Simulation summary

When V2SiO4 in Fd-3m is calculated with r2SCAN+U, the volumetric mass density is 4.61 g cm⁻³ and the formation energy with respect to competing phases is -58 meV atom⁻¹.

In experiments on TeO3 (α), the density is 5.08 g/cm³. When tellurium trioxide in P6322 is calculated with r²SCAN, the volumetric mass density is 6.65 g cm⁻³, the formation energy with respect to competing phases is 76 meV atom⁻¹ and the energy of cohesion is 3.55 eV atom⁻¹.

When HeMnF3 in I4/mcm is calculated with r2SCAN+U, the volumetric mass density is 3.32 g cm⁻³ and the DOS(EF) is 0.018 per eV per atom.

When RbPuO4 in Pmmm is calculated with r²SCAN, the volumetric mass density is 5.92 g cm⁻³, the formation energy with respect to competing phases is 55 meV atom⁻¹, the energy of cohesion is 4.90 eV atom⁻¹ and the DOS(EF) is 0.19 per eV per atom.

When CsNaCuS3 in C2 is calculated with r²SCAN, the volumetric mass density is 2.83 g cm⁻³ and the energy of cohesion is 3.21 eV atom⁻¹.

We ran PBE on W2Be3B in P63/mmc and found that its volumetric mass density is 11.27 g cm⁻³, its formation energy with respect to competing phases is 89 meV atom⁻¹, its energy of cohesion is 5.92 eV atom⁻¹ and its DOS(EF) is 0.22 per eV per atom.

As measured, K3CoF6 (phase not stated) has a density of 3.11 g/cm³. We ran r²SCAN on K3CoF6 in P21/c and found that its volumetric mass density is 3.10 g cm⁻³, its formation energy with respect to competing phases is -18 meV atom⁻¹ and its energy of cohesion is 4.01 eV atom⁻¹.

We ran r²SCAN on Rb2MnSe2 in Ibam and found that its volumetric mass density is 3.86 g cm⁻³, its formation energy with respect to competing phases is -39 meV atom⁻¹ and its energy of cohesion is 3.24 eV atom⁻¹.

When Ca2FeH6 in Fm-3m is calculated with r²SCAN, the volumetric mass density is 2.77 g cm⁻³, the formation energy with respect to competing phases is -157 meV atom⁻¹ and the energy of cohesion is 3.14 eV atom⁻¹.

When (PH4)(HS) in P4/nmm is calculated with r2SCAN+rVV10, the volumetric mass density is 1.48 g cm⁻³, the formation energy with respect to competing phases is 71 meV atom⁻¹ and the energy of cohesion is 2.63 eV atom⁻¹.

We ran r2SCAN+rVV10 on RbFe2Br7 in C2 and found that its volumetric mass density is 3.92 g cm⁻³ and its energy of cohesion is 3.08 eV atom⁻¹.

We ran r2SCAN+U on MnCr2TcO6 in R3 and found that its volumetric mass density is 5.61 g cm⁻³.

When LiCuSc2Se4 in R-3m is calculated with r2SCAN+rVV10, the volumetric mass density is 5.04 g cm⁻³, the formation energy with respect to competing phases is 30 meV atom⁻¹ and the energy of cohesion is 4.66 eV atom⁻¹.

When Zn2SiS4 in I-42m is calculated with r2SCAN+rVV10, the volumetric mass density is 3.35 g cm⁻³, the formation energy with respect to competing phases is -1 meV atom⁻¹ and the energy of cohesion is 3.81 eV atom⁻¹.

When HgMnWBr7 in C2 is calculated with r2SCAN+U+rVV10, the volumetric mass density is 5.49 g cm⁻³ and the formation energy with respect to competing phases is 44 meV atom⁻¹.

We ran r2SCAN+rVV10 on KLi3S2 in Pmn21 and found that its volumetric mass density is 1.94 g cm⁻³, its formation energy with respect to competing phases is 110 meV atom⁻¹ and its energy of cohesion is 3.36 eV atom⁻¹.

We ran r2SCAN+U on BaLaFeO4 in I4mm and found that its volumetric mass density is 6.50 g cm⁻³ and its formation energy with respect to competing phases is 33 meV atom⁻¹.

As measured, AlPO4 (phase not stated) has a density of 2.6 g/cm³ (298 K). We ran r²SCAN on aluminum phosphate in I-4 and found that its volumetric mass density is 2.19 g cm⁻³, its formation energy with respect to competing phases is 7 meV atom⁻¹ and its energy of cohesion is 5.91 eV atom⁻¹.

When Cu2V3Cl8 in R-3m is calculated with r2SCAN+rVV10, the volumetric mass density is 3.54 g cm⁻³, the formation energy with respect to competing phases is 58 meV atom⁻¹ and the energy of cohesion is 3.98 eV atom⁻¹.

We ran r²SCAN on BaIr2Sn2 in I4/mmm (no spin) and found that its volumetric mass density is 10.49 g cm⁻³, its energy of cohesion is 5.03 eV atom⁻¹ and its DOS(EF) is 0.27 per eV per atom.

When KTa2O4F3 in I4/mmm is calculated with r2SCAN+rVV10, the volumetric mass density is 6.85 g cm⁻³, the formation energy with respect to competing phases is 83 meV atom⁻¹ and the energy of cohesion is 6.38 eV atom⁻¹.

We ran PBE on L12 TiCo3 and found that its volumetric mass density is 7.96 g cm⁻³, its formation energy with respect to competing phases is -23 meV atom⁻¹, its energy of cohesion is 5.35 eV atom⁻¹ and its DOS(EF) is 1.09 per eV per atom.

We ran r²SCAN on ZnHfN2 in P63mc and found that its volumetric mass density is 9.36 g cm⁻³, its formation energy with respect to competing phases is -66 meV atom⁻¹ and its energy of cohesion is 5.52 eV atom⁻¹.

We ran PBE on CsLi5O3 in Pmma and found that its volumetric mass density is 2.93 g cm⁻³, its formation energy with respect to competing phases is 134 meV atom⁻¹ and its energy of cohesion is 3.58 eV atom⁻¹.